Formula	Case	Functional	Remark	Result
alpha-cristobalite SiO2 (101) surface, single silanol coverage 4.9 /nm²	reaction O-La(C5H5)2* + O3 → O-La(C5H5)(C5H5O3)* (oxidant's insertion; following O-H* + LaCp3 → O-La(C5H5)2* + CpH; the grafted La is bonded to two O and two OH of the surface), slab model with a 1.63 nm² lateral cell	r2SCAN+rVV10	not checked against measurements; other bonds change too	energy of the product relative to the separated reactants -0.79 eV
reaction CH3OH* → CH3* + OH* on Mo(110) precovered with 1.1 PhMe per nm²	slab area 1.75 × 10⁻¹⁴ cm² per cell	optB88-vdW//rev-vdW-DF2	not checked against measurements	surface reaction energy ΔE, each adsorbate in its own cell -1.90 eV
reaction CH3OH* → CH3* + OH* on Rh(111) precovered with 1.9 (MeCp) per nm²	slab area 1.57 × 10⁻¹⁴ cm² per cell	r2SCAN+rVV10//rev-vdW-DF2	not checked against measurements; the slab's lower magnetic state isn't used	surface reaction energy ΔE, each adsorbate in its own cell -0.40 eV
CoSi2(110), Co/Si-terminated: cyclo[C(CH2CH3)(SiCl2)CHCHCHCH]* → cyclo[C(CH2CH3)(SiCl)CHCHCHCH]* + Cl*	-	RPBE//rev-vdW-DF2	not checked against measurements	surface reaction energy ΔE, each adsorbate in its own cell -0.16 eV
step in which adsorbed cyclo[CH2CH2CH2CH2CH2] gives up H to the Al/Cu-terminated η2-CuAl(001) surface (axes b < c < a), leaving cyclo[CH2CH2CH2CH2CH]*	-	r2SCAN+rVV10//rev-vdW-DF2	not checked against measurements	surface reaction energy ΔE, each adsorbate in its own cell -0.02 eV
surface step Ru(CO)5* + O* → Ru(CO)4* + CO2* on the (0001) face of ruthenium	-	RPBE//rev-vdW-DF2	this method puts whole depositions too far uphill; a ligand is bound by another atom than usual	surface reaction energy ΔE, each adsorbate in its own cell 1.04 eV
detachment of the dmap ligand from AlH(dmap)* on NiAl(100) (Al-terminated)	dmap: 1-dimethylamino-2-propoxide	r2SCAN+rVV10//rev-vdW-DF2	this method puts whole depositions too far uphill	surface reaction energy ΔE, each adsorbate in its own cell 0.02 eV
SiI3N(CH3)2* dissociation to SiI2N(CH3)2* and I* on Mo/Si-terminated t-MoSi2(110)	-	rev-vdW-DF2	not checked against measurements; an adsorbate has partly split	surface reaction energy ΔE, each adsorbate in its own cell -1.05 eV
fluorinated (-111) surface of monoclinic ZrO2 with 18.0 F atoms per nm²	ligand transfer F* + HBr → Br* + HF, which hands Br to a top Zr atom (originally bonded to 5 F and 3 O), periodic surface cell, 1.33 nm² in area	ωB97M-V//r2SCAN+rVV10	not checked against measurements; the ligand ends on another atom; the starting site has a lower form; the surface is metastable, as it has a lower form	energy change from the most tightly bound state found to the separated products 0.75 eV
N2H4(a) → 2 NH2(a) over Ir(100)	-	rev-vdW-DF2	not checked against measurements	surface reaction energy ΔE, each adsorbate in its own cell -2.11 eV
Ni(TMEDA)Cl2* + Al(CH3)2Cl* → Ni(TMEDA)Cl* + Al(CH3)2Cl2* on Al-terminated Ni2Al3(10-11)	tmeda: tetramethylethylenediamine	rev-vdW-DF2	this method puts whole depositions too far uphill	surface reaction energy ΔE, each adsorbate in its own cell -0.29 eV
CH3CH* dissociation to CH2CH* + H* over Si-terminated HfSi(210) (lattice constants b < c < a)	-	r2SCAN+rVV10//rev-vdW-DF2	not checked against measurements	surface reaction energy ΔE, each adsorbate in its own cell 0.44 eV
diamond(111) fully capped with H (one H per top C, 1.0 ML)	etch step F2(g) → 2 F (near the surface, with no covalent bond to it), with none of the surface's bonds parted, where those two aren't free atoms, but lie 2.0 Å apart as the molecule's anion (the first reaction of F2 near the C-C back bond of (*C)3CH), simulation box with 0.88 nm² in-plane area	rev-vdW-DF2//r2SCAN+rVV10	not checked against measurements; a state is metallic, and so sensitive to the k-mesh; the gas has taken charge in one state, which semilocal DFT tends to put too low	E(product) − E(separated reactants) -1.09 eV
the reaction MoOCl* → MoO* + Cl* on Si-terminated Mo3Si(110) precovered with 14.8 Si per nm²	1.35 nm² cell	rev-vdW-DF2	this method puts whole depositions too far uphill; an adsorbed state may be short-lived; the surface itself rearranges; the layer rearranges into a higher form than its reference, and a lower one may exist; the layer has a lower arrangement that the search missed	surface reaction energy ΔE, each adsorbate in its own cell 0.18 eV
the reaction SiBr(CH3)2* → Si(CH3)2* + Br* on W(110)	-	RPBE//rev-vdW-DF2	not checked against measurements	surface reaction energy ΔE, each adsorbate in its own cell -3.06 eV
amorphous silicon oxycarbide with 9% C and no H (modelled as Si42C10O64)	reaction Si-O + CH3OH → Si-OCH3 + H-O of one molecule with one Si-O bond, at one 1.67 Å bond picked for a low transition state, with the attacked Si bonded to 4 O, and the leaving O to 2 Si at an angle of 133° to the bond	rev-vdW-DF2 on r2SCAN+rVV10 geometries	the same calculation in r2SCAN+rVV10 missed its lab check on reaction energies; the glass is a bond-switching model	energy change on reaction, starting from the free gas and the gas-free glass (negative when favoured) -1.34 eV
hydroxylated α-Al2O3(0001) with 15.3 bridging OH/nm²	reaction O-H* + O-MoCl4* → (O)2MoCl3* + HCl (later ligand exchange; following O-H* + MoCl5 → O-MoCl4* + HCl; the grafted Mo is bonded to one O of the surface), slab model with a 1.37 nm² lateral cell	HSE06-D3(BJ)//r2SCAN+rVV10	not checked against measurements	reaction energy to separated products at the most favourable site found 0.56 eV
reaction Al(CH3CH(CH2)CH3)3* → Al(CH3CH(CH2)CH3)2* + CH3CH(CH2)CH3* on Al/Cu-terminated θ-CuAl2(101)	-	RPBE//rev-vdW-DF2	this method puts whole depositions too far uphill	surface reaction energy ΔE, each adsorbate in its own cell -0.77 eV
AlH2I* → AlH2* + I* step on Al-terminated D0₂₃-ZrAl3(110)	-	optB88-vdW//rev-vdW-DF2	this method puts whole depositions too far uphill	surface reaction energy ΔE, each adsorbate in its own cell 0.07 eV
organosilicate glass (SiCOH) with one methyl group to each Si (modelled as Si22C22O33H66)	reaction Si-O + CH3OH → Si-OCH3 + H-O of one molecule with one Si-O bond, at one 1.62 Å bond picked as typical, with the attacked Si bonded to 3 O and 1 C, and the leaving O to 2 Si at an angle of 132° to the bond	r2SCAN on r2SCAN+rVV10 geometries	the same calculation in r2SCAN+rVV10 missed its lab check on reaction energies; the glass is a bond-switching model	energy change on reaction, starting from the free gas and the gas-free glass (negative when favoured) 0.58 eV
amorphous Hf2Si2O5N2	reaction Hf-N + H2 → Hf-H + H-N of one molecule with one Hf-N bond, at one 2.01 Å bond picked for a low transition state, with the attacked Hf bonded to 3 O and 2 N, and the leaving N to 4 Hf at angles of 96°, 103° and 151° to the bond	r2SCAN+rVV10	this method missed its lab check on reaction energies; a learned potential made the glass; other bonds change too; the search is unsure in glasses with a metal; the attacked bond doesn't fully break	energy change on reaction, starting from the free gas and the gas-free glass (negative when favoured) -0.27 eV
transfer of one chlorine atom from SiH3Cl* to the surface, leaving SiH3*, on NiSi(111) (Ni/Si-terminated, 1.7 preadsorbed CH2CHCH2/nm²)	slab area 1.16 × 10⁻¹⁴ cm² per cell	optB88-vdW//rev-vdW-DF2	not checked against measurements	surface reaction energy ΔE, each adsorbate in its own cell -1.36 eV
otherwise clean InAs(110) surface	reaction H* + H* → H2(g) (recombinative desorption) at two top atoms that face each other across a trough (In-H and As-H), slab model with a 1.57 nm² lateral cell	ωB97M-V//r2SCAN+rVV10	not checked against measurements	E_rxn to fully separated products -0.34 eV; reaction energy ΔE before by-product desorption, products adsorbed -0.45 eV; product desorption energy 0.11 eV
otherwise clean InN(10-10) surface	reaction C2H5* → H* + C2H4(g) (β-hydride elimination; the group's β H atom goes to a surface N atom that is three or more bonds from its site) at two bonded surface atoms (In-C2H5 and N-H), slab model with a 1.61 nm² lateral cell	HSE06-D3(BJ)//r2SCAN+rVV10	not checked against measurements	E_rxn to fully separated products 0.76 eV
non-crystalline AlOF	ligand transfer F* + Ga(CH3)3 → CH3* + GaF(CH3)2, which hands CH3 to a top Al atom (originally bonded to 4 F and 2 O), periodic surface cell, 1.39 nm² in area	rev-vdW-DF2//r2SCAN+rVV10	not checked against measurements; one site of one small amorphous model; the ligand ends on another atom; the starting site has a lower form	energy change from the most tightly bound state found to the separated products 2.34 eV
reaction SiCl* → Cl* + Si* on Si-terminated tetragonal WSi2(112) precovered with 12.1 O per nm²	slab area 1.24 × 10⁻¹⁴ cm² per cell	RPBE//rev-vdW-DF2	not checked against measurements; the surface itself rearranges; the layer rearranges into a higher form than its reference, and a lower one may exist; an adsorbed state may be short-lived; may include a further rebuilding of the surface; the products may have a lower form, or attract	surface reaction energy ΔE, each adsorbate in its own cell -0.09 eV
clean aluminum (111) surface	reaction WF5* → WF4* + F* (further dissociation; following WF6 → WF5* + F*; the grafted W is bonded to four Al of the surface), slab model with a 1.10 nm² lateral cell	r2SCAN+rVV10	not checked against measurements; the initial surface has a lower form; the starting surface has a lower form	reaction energy -0.42 eV
the reaction Ti(N(CH3)2)3(Cp)* → Ti(cyclo[CCHCHCHCH])(N(CH3)2)3* + H* on N/Ti-terminated TiN(100)	-	r2SCAN+rVV10//rev-vdW-DF2	this method puts whole depositions too far uphill	surface reaction energy ΔE, each adsorbate in its own cell -0.48 eV
amorphous InGaZnO4	reaction In-O + HF → In-F + H-O of one molecule with one In-O bond, at one 2.2 Å bond picked for a low transition state, with the attacked In bonded to 5 O, and the leaving O to 2 Zn and 2 In at angles of 103°, 104° and 105° to the bond	r2SCAN+rVV10	this method missed its lab check on reaction energies; a learned potential made the glass; other bonds change too; the search is unsure in glasses with a metal; the molecule falls apart with no barrier; includes a lasting rearrangement of the glass	energy change on reaction, starting from the free gas and the gas-free glass (negative when favoured) -1.19 eV
reaction Hf(N(CH3)2)2CpN* → Hf(N(CH3)2)CpN* + N(CH3)2* on Hf/N-terminated HfN(100)	-	rev-vdW-DF2	this method puts whole depositions too far uphill	surface reaction energy ΔE, each adsorbate in its own cell -0.21 eV
bare rutile SnO2(110)	ligand transfer O* + BF3 → O-BF2* + F*, which hands F to a top Sn atom (originally bonded to 5 O), 1.29 nm² cell	RPBE//r2SCAN+rVV10	not checked against measurements; sensitive to the slab's thickness	energy of reaction at the most stable site found, referenced to the separated reactants -0.73 eV
SiH3CH3* → SiH2CH3* + H* on CoSi(100) (Co/Si-terminated) with 3.2 nm⁻² of preadsorbed N,N'-dimethylacetamidinate	1.56 nm² cell, Me-amd: N,N'-dimethylacetamidinate	optB88-vdW//rev-vdW-DF2	not checked against measurements; it may split as it lands; the layer rearranges into a lower form than its reference; the layer has a lower arrangement that the search missed	surface reaction energy ΔE, each adsorbate in its own cell -0.18 eV